* an O vacancy near the interface of SiO2 on Si3N4 (model 2), 4.2 Å into the amorphous SiO2 from interface 1, at a site bonded to 2 Si: HSE06 (remark: one site in one model; a metastable level; this method missed its lab check) trap energy E_T − E_V for the +2/+1 transition, with respect to the a-Si3N4 valence band 1.22 eV, (+2/+1) charge transition level below the CBM of amorphous Si3N4 3.22 eV, trap energy E_T − E_V for the +2/+1 transition, with respect to the a-SiO2 valence band 3.92 eV, (+2/+1) charge transition level below the CBM of amorphous SiO2 3.55 eV